{"formula": "trigonal Ga2Au2ScCa", "sg": "P-3m1, No. 164", "case": "under an applied pressure of 2 GPa", "xc": "PET-OMAD-S (machine-learned potential)", "remark": "without LO-TO splitting", "ω_max(Γ) [cm-1]": 226}
{"formula": "triclinic ordered TeOI3.5Br0.5", "sg": "P1, No. 1", "case": "at the lattice parameters of W2O2I7Br", "xc": "rVV10", "remark": "without LO-TO splitting", "ω_max(Γ) [cm-1]": 656}
{"formula": "alpha-ZrBaP2O8", "xc": "r²SCAN", "remark": "without LO-TO splitting", "ω_max(Γ) [cm-1]": 1192}
{"formula": "hexagonal CaMg2BN3", "sg": "P6_3/mmc, No. 194", "case": "(0001) in-plane biaxial strain of -1.5%", "xc": "MACE-MPA-0 (machine-learned potential)", "remark": "without LO-TO splitting", "ω_max(Γ) [cm-1]": 1781}
{"formula": "orthorhombic Ga2O3", "sg": "Pnma, No. 62", "experiment": "Ga2O3 (β, C2/m): highest zone-centre phonon = 766.7 cm⁻¹ (298 K, Ag(10), highest Raman-active mode)", "xc": "PBEsol", "remark": "without LO-TO splitting", "ω_max(Γ) [cm-1]": 771}
{"formula": "trigonal Be3HgS2Te2", "sg": "P3m1, No. 156", "xc": "r²SCAN", "remark": "without LO-TO splitting", "ω_max(Γ) [cm-1]": 720}
{"formula": "tetragonal CuSrBaO2Se", "sg": "I4/mmm, No. 139", "xc": "PET-MAD-S 1.6 (machine-learned potential)", "remark": "without LO-TO splitting", "ω_max(Γ) [cm-1]": 455}
{"formula": "hexagonal SnZnCa", "sg": "P6_3mc, No. 186", "case": "under an applied pressure of 1 GPa", "xc": "PBEsol", "remark": "without LO-TO splitting", "ω_max(Γ) [cm-1]": 229}
{"formula": "tetragonal NiTa", "sg": "P4/nmm, No. 129", "xc": "EAM (force field)", "remark": "without LO-TO splitting", "ω_max(Γ) [cm-1]": 232}
{"formula": "Pd3In2Ge", "sg": "P6/mmm", "xc": "MACE-MPA-0 (machine-learned potential)", "remark": "without LO-TO splitting", "ω_max(Γ) [cm-1]": 226}
{"formula": "FeCo4Al3", "sg": "P4/mmm", "xc": "PBEsol", "remark": "without LO-TO splitting", "ω_max(Γ) [cm-1]": 402}
{"formula": "rhombohedral RhMo4", "sg": "R-3m, No. 166", "xc": "PBEsol", "remark": "without LO-TO splitting", "ω_max(Γ) [cm-1]": 227}
{"formula": "rhombohedral ordered AlP0.25As0.5Sb0.25", "sg": "R3m, No. 160", "xc": "r²SCAN", "remark": "without LO-TO splitting", "ω_max(Γ) [cm-1]": 433}
{"formula": "orthorhombic Pt2Zr", "sg": "Immm, No. 71", "xc": "PET-MAD-S 1.6 (machine-learned potential)", "remark": "without LO-TO splitting", "ω_max(Γ) [cm-1]": 173}
{"formula": "monoclinic CuAuRb2Se2", "sg": "C2/m, No. 12", "xc": "r²SCAN", "remark": "without LO-TO splitting", "ω_max(Γ) [cm-1]": 309}
{"formula": "HfPbSi2CGe3", "sg": "Cm", "xc": "MACE-MPA-0 (machine-learned potential)", "remark": "without LO-TO splitting", "ω_max(Γ) [cm-1]": 626}
{"formula": "tetragonal AuTiHf", "sg": "P4/nmm, No. 129", "xc": "r²SCAN", "remark": "without LO-TO splitting", "ω_max(Γ) [cm-1]": 299}
{"formula": "monoclinic Y2LuLaO6", "sg": "Pm, No. 6", "case": "-0.5% axial strain in the [100] direction", "xc": "PBEsol", "remark": "without LO-TO splitting", "ω_max(Γ) [cm-1]": 576}
{"formula": "trigonal ordered ZnSe0.5Te0.5", "sg": "P3m1, No. 156", "xc": "Stillinger-Weber (force field)", "remark": "without LO-TO splitting", "ω_max(Γ) [cm-1]": 321}
{"formula": "trigonal ScHgRbF6", "sg": "P312, No. 149", "case": "-1.2% axial strain in the [11-20] direction", "xc": "r²SCAN", "remark": "without LO-TO splitting", "ω_max(Γ) [cm-1]": 479}
{"formula": "rhombohedral ordered Sr0.5Ca0.5F2", "sg": "R-3m, No. 166", "xc": "PBEsol", "remark": "without LO-TO splitting", "ω_max(Γ) [cm-1]": 325}
{"formula": "antiperovskite Sc3InN", "sg": "Pm-3m", "xc": "LDA", "remark": "without LO-TO splitting", "ω_max(Γ) [cm-1]": 512}
{"formula": "tetragonal Lu2SrS2H4", "sg": "I4/mmm, No. 139", "case": "+0.5% axial strain in the [100] direction", "xc": "PBEsol", "remark": "without LO-TO splitting", "ω_max(Γ) [cm-1]": 1097}
{"formula": "B2NP", "sg": "Pmn21", "case": "-2.25% uniaxial strain along [010]", "xc": "r²SCAN", "remark": "without LO-TO splitting", "ω_max(Γ) [cm-1]": 1030}